- Ti2MoAl3 [Cmmm], (100)-oriented surface, 8.1 Å thick film: HSE12 (remark: doubtful: it includes the strain energy of another functional's geometry) E_surf 1.81 J/m²
- BaNi3 [R-3m], (11-20) surface, 4.1 Å film: HSE06 (remark: doubtful: it includes the strain energy of another functional's geometry) E_surf 0.62 J/m²
- Bi2Ti2O7 [C2/m], (110)-oriented surface, 16.7 Å thick film: HSE06 E_surf 0.40 J/m²
- Cu2SnP2 [P-3m1], (10-11)-oriented surface, 8.8 Å thick film: SOGGA (remark: doubtful: it includes the strain energy of another functional's geometry) E_surf 0.63 J/m²